DFT results

According to RPBE+D4, diffusion of the interstitial N along the coincidence interface of NiAl(110) with two sheets of graphene (matched at 9:20 surface cells, rotated by 30°, graphene strained by 0.8% and -1.2%) (remark: the same calculation in r2SCAN missed its lab check; an idealized interface) has a segregation energy referenced to the identical defect in bulk NiAl (negative values favor segregation) of -1.62 eV.